Simulation summary

| Crystal | Space group | Method | Result |
|---|---|---|---|
| Cu₂HgGeTeS₃ | #8 | r2SCAN meta-GGA | distance to the next valence band 0.01 eV |
| Sr₂MgAg₃In₄ | #115 | r2SCAN meta-GGA | resistivity times mean free path along worst axis 20.0 ×10⁻¹⁶ Ω m² |
| K₅AuO₂Te | #123 | r2SCAN + SOC | valence spin splitting 0.00 meV; valence spin splitting coefficient α 0.00 eV Å; conduction spin splitting 0.00 meV; conduction spin splitting coefficient α 0.00 eV Å |
| YAgSe₂ | #19 | r2SCAN meta-GGA | mean Bader charge (Ag) 0.33 e; mean Bader charge (Y) 1.97 e; mean Bader charge (Se) -1.15 e |